Q: What does r2SCAN give for CuGaC4P2N2 (Cmm2, #35) (remark: doubtful: the cell and its end members may not have kept one structure)?
A: The alloy formation enthalpy from the P-43m parent compounds CuGaC4N4 and CuGaC4P4 is -39.91 meV atom⁻¹.